Computed values

| formula | space group | case | functional | remark | result |
|---|---|---|---|---|---|
| Sc8P2As2Bi3Sb | C2/m | - | r²SCAN | - | energy of mixing ΔE<sub>mix</sub> (reference states: Sc<sub>4</sub>PAsBi<sub>2</sub> and Sc<sub>4</sub>PAsSb<sub>2</sub>, both in space group Imma) -5.812 meV atom⁻¹ |
| trigonal RhCu<sub>2</sub> | #164 | (0001) slab, thickness t = 6.3 Å | BLYP | - | density of states within about 0.2 eV of the Fermi energy 1.129 states/eV per atom |
| rhombohedral YInSe<sub>3</sub> | #160 | - | rVV10 | - | directionally averaged hole effective mass (harmonic mean) 0.470 m_0; isotropic shear modulus μ (Hill approximation) 17.22 GPa; Young's modulus (Voigt–Reuss–Hill average) 44.61 GPa; c<sub>11</sub> 73.00 GPa; c<sub>12</sub> 26.70 GPa |
| orthorhombic CaY<sub>2</sub>Se<sub>4</sub> | #74 | (110) slab, thickness t = 14.5 Å | GGA-PBEsol | - | VBM depth below vacuum 5.22 eV |
| Nb4MoCN4 | P3m1 | neutral Nb vacancy (site 1 of 4), 40-atom cell | r2SCAN+D3(BJ)-ATM+SOC | - | density of states within about 0.4 eV of the Fermi energy 0.175 states/eV per atom |
| rhombohedral ordered Ba<sub>2</sub>Si<sub>0.5</sub>Ge<sub>0.5</sub> | #166 | neutral missing Ba atom (next to 3 Ge and 1 Si), 24-atom supercell, referenced to the pure elements | GGA-PBEsol | - | ΔE<sub>f</sub> 1.95 eV |
| tetragonal Sc<sub>3</sub>RhGa<sub>2</sub> | #123 | (110) slab, thickness t = 9.3 Å | PET-OMAD-S (machine-learned potential) | - | specific surface energy 1.36 J m-2 |
| cubic Sr<sub>2</sub>TiTaO<sub>6</sub> | #225 | Rb atom occupying a Sr lattice site, on 1 of 8 sublattice sites | r²SCAN | - | unit cell dimension a 7.951 Å; doped-site bond distance d<sub>avg</sub>, averaged over the 12 nearest neighbours 2.882 Å; relative change in volume per atom 0.047 % |
| L10 NiPt | P4/mmm | Al substituting for Ni, 1 in 16 | r2SCAN+rVV10 | - | density of states within about 0.4 eV of the Fermi energy 0.990 states/eV per atom; spin polarisation in the vicinity of the Fermi level -59.79 %; M<sub>tot</sub> per cell 19.03 μ_B; largest single-site spin moment (m<sub>max</sub>) 1.005 μ_B |
| orthorhombic LaPt<sub>4</sub>Zn | #65 | Cu atom occupying a Zn lattice site, on 1 of 6 sublattice sites | r²SCAN | - | substitution energy E<sub>sub</sub> 0.76 eV |
| cubic TiNbZn<sub>4</sub> | #216 | neutral antisite Ti on the Zn sublattice, supercell of 24 atoms | HSE06 | - | density of states within about 0.4 eV of the Fermi energy 0.728 states/eV per atom |
| hexagonal ordered Mg<sub>0.625</sub>Zn<sub>0.375</sub> | #193 | Ni atom occupying a Zn lattice site, on 1 of 12 sublattice sites | r²SCAN | - | unit cell dimension a 7.907 Å; length of lattice vector c 5.575 Å; doped-site bond distance d<sub>avg</sub>, averaged over the 11 nearest neighbours 2.821 Å; relative change in volume per atom -1.361 % |
| trigonal Sn<sub>3</sub>Ge<sub>2</sub>Si<sub>7</sub> | #156 | Al atom occupying a Si lattice site (site 7 of 7), on 1 of 21 sublattice sites | HSE06 | doubtful: it includes the strain energy of another functional's geometry | substitution energy E<sub>sub</sub> 0.71 eV |
| MgHfZnCd | Pmmm | - | HSE06 | doubtful: it includes the strain energy of another functional's geometry | energy of mixing ΔE<sub>mix</sub> (reference states: MgHfZn<sub>2</sub> and MgHfCd<sub>2</sub>, both in space group P4/mmm) 25.07 meV atom⁻¹ |
| monoclinic Ba<sub>3</sub>AlGaGeSi | #9 | - | GGA-PBEsol | - | density of states within about 0.4 eV of the Fermi energy 0.505 states/eV per atom; energy of mixing ΔE<sub>mix</sub> (reference states: Ba<sub>3</sub>Al<sub>2</sub>GeSi and Ba<sub>3</sub>Ga<sub>2</sub>GeSi, both in space group C2/c) -1.192 meV atom⁻¹ |
| orthorhombic LaYPd<sub>2</sub>In<sub>4</sub> | #38 | (010) slab, thickness t = 4.6 Å | HSE06 | - | computed bandgap energy 0.00 eV |